formula  case  method  remark  result
shorted FeCAP made of (111)-oriented Pca21 ZrO2 and Ru(0001) electrodes  10 cation planes thick, hcp Ru strained to fit the film, abrupt single-domain model, polarization counted from cubic fluorite, at the interface that the polarization points toward  r2SCAN+rVV10  not checked against measurements  areal number density of film O to electrode Ru contacts 6.6 per nm²; d_min(O_film–Ru_electrode) 2.03 angstrom; average O–Ru contact length (O in the film, Ru in the electrode) 2.08 angstrom; areal number density of film Zr to electrode Ru contacts 30.6 per nm²; d_min(Zr_film–Ru_electrode) 2.97 angstrom; average Zr–Ru contact length (Zr in the film, Ru in the electrode) 3.36 angstrom
shorted FeCAP made of (111)-oriented Pca21 HfO2 and Ru(0001) electrodes  6 cation planes thick, hcp Ru strained to fit the film, abrupt single-domain model, polarization counted from cubic fluorite, with 1/2 O added for each outermost cation at its top interface, polarized away from the top interface, at the interface that the polarization points toward  r2SCAN+rVV10  not checked against measurements  areal number density of film O to electrode Ru contacts 6.7 per nm²; d_min(O_film–Ru_electrode) 2.05 angstrom; average O–Ru contact length (O in the film, Ru in the electrode) 2.10 angstrom; areal number density of film Hf to electrode Ru contacts 31.2 per nm²; d_min(Hf_film–Ru_electrode) 2.99 angstrom; average Hf–Ru contact length (Hf in the film, Ru in the electrode) 3.36 angstrom